- Mg5S3SeTe [Imm2, orthorhombic], at 2 GPa: r2SCAN0 calculated smallest direct gap 3.934 eV
- MnRh [Pm-3m], +0.8% biaxial strain in the (110) plane: hybrid DFT (HSE06) calculated band gap 0.00 eV
- Hf2ZrSSe5 [P3m1, trigonal]: RPA@r2SCAN formation energy -1.55 eV/atom
- sodium strontium antimonide (NaSrSb) [F-43m, cubic]: PET-MAD-S 1.6 (machine-learned potential) shear modulus (Hill average) 14.59 GPa, Young's modulus (Hill average) 36.91 GPa, elastic constant C11 49.08 GPa, elastic constant C12 14.75 GPa, elastic constant C44 13.08 GPa, Poisson's ratio (Hill average) 0.265